Calculated properties

1. monoclinic TiNb3Se8 in #12: rSCAN (remark: doubtful: it includes the strain energy of another functional's geometry) formation energy -0.89 eV/atom
2. TaNbCN in R3m, -1.5% biaxial strain in the (11-20) plane: DFT (LDA) calculated band gap 0.00 eV